Crystal	Space group	Case	Theory	Remark	Result
ordered In0.5Ga0.5N	I-42d	-	PET-MAD-S 1.6+D3(BJ) (machine-learned potential)	-	atomic volume 13 Å3/atom
SrPdPt2O6	Cmmm	+4.5% equibiaxial strain in (100)	SevenNet-0 (machine-learned potential)	-	wavenumber of the lowest-lying optical phonon at the Brillouin zone centre (negative if imaginary) 78.14 1/cm
InGa6P7	R3m	-	PBEsol+D3(BJ)	-	computed E_g (direct) 1.098 eV
YIr3B2	P6/mmm	-	LDA (VWN)	-	D(E) averaged from about 0.2 eV below to about 0.2 eV above E_F 0.338 states/eV per atom
Nb4W	I4/m	-0.75% equibiaxial strain in (001)	rev-vdW-DF2	-	D(E) averaged from about 0.2 eV below to about 0.2 eV above E_F 1.129 states/eV per atom; energy relative to the unstrained structure 1.346 meV/atom; ⟨σ_∥⟩ (tension positive) -1.974 GPa
Cu2CdGeSeS3	P1	-	DFT-HSE06	doubtful: it includes the strain energy of another functional's geometry	ΔE_mix vs. I-4 Cu2CdGeSe4 and I-4 Cu2CdGeS4 4.115 meV/atom
TaMoPtNi	Pmmm	-	TM	-	D(E) averaged from about 0.2 eV below to about 0.2 eV above E_F 0.757 states/eV per atom; average band velocity magnitude at E_F 3.721 10⁵ m/s
Ca2AlNO2	Cmc21	-	DFT-HSE06	-	electron effective mass m* 0.37 m₀
TiNb2Ru	F-43m	at 9 GPa	DFT-r2SCAN	-	D(E) averaged from about 0.2 eV below to about 0.2 eV above E_F 0.907 states/eV per atom; average band velocity magnitude at E_F 4.638 10⁵ m/s
YAgOS	R-3m	on the lattice of YAgOSe	DFT-HSE06	-	mean nearest-neighbour (NN) spacing 2.415 Å; mean bond length between the S site and its 10 nearest neighbours 2.982 Å
ordered AuScSe0.5S1.5	Cm	-	DFT-HSE06	-	density 5.228 g cm⁻³; mean nearest-neighbour (NN) spacing 2.371 Å; cell length a 8.147 Å; unit cell dimension b 8.153 Å; c-axis lattice parameter 7.465 Å; lattice angle β of the conventional cell 122.4 degrees
BaPtCd3	I4mm	-	SevenNet-l3i5 (machine-learned potential)	-	wavenumber of the lowest-lying optical phonon at the Brillouin zone centre (negative if imaginary) 46.27 1/cm